Computed values

Q: What does ωB97X-D3(BJ) give for the reactant complex of the gas-phase abstraction Rh(EtCp)(chd) + H → Rh(cyclo[CH2CHCHCHCHCH])(EtCp) + H2 (doublet; chd: 1,3-cyclohexadiene)?
A: The entropy at 298 K and 1 bar relative to the separated reactants is -91.3 J/(mol K), the Rh-H distance (additional bond between the two reactants) is 1.56 Å, the Rh-H Mayer bond order (additional bond between the two reactants) is 0.87, the total Hirshfeld charge on the first reactant's atoms is 0.10 e and the net spin population on the first reactant's atoms is 0.98.

Task: estimate the ωB97X-D3(BJ) result for the product complex of the gas-phase ligand exchange Ti(CH3)2Cp2 + BH3 → TiH(CH3)Cp2 + BH2CH3 (S = 0).
Answer: entropy at 298 K and 1 bar relative to the separated reactants -164.7 J/(mol K), Ti-B distance (additional bond between the two reactants) 2.40 Å, Ti-B Mayer bond order (additional bond between the two reactants) 0.48, Ti-H distance (additional bond between the two reactants) 1.87 Å, Ti-H Mayer bond order (additional bond between the two reactants) 0.35 and total Hirshfeld charge on the first reactant's atoms 0.21 e